HgLu₂S₄ (#227) / r2SCAN+rVV10 / density: 6.72 g/cm³ / energy above competing phases: -3 meV/atom / cohesive energy: 4.91 eV/atom
Al2O3: α-Al2O3 with 1 Hf, 2 O and 1 H added, and 1 Al removed, in charge state +2, structure a34bf8 / PBEsol / energy from the start: 1.24 eV
AlLi₃P₂ (#64) / HSE06 / calculated least direct gap: 2.18 eV [lab value: band gap = 2.75 eV (orthorhombic, approximate value)]
In2O3: In2O3 with 1 N and 2 Sn added, and 2 In removed, in charge state +1, structure bf873f / PBEsol / energy from the start: 0.50 eV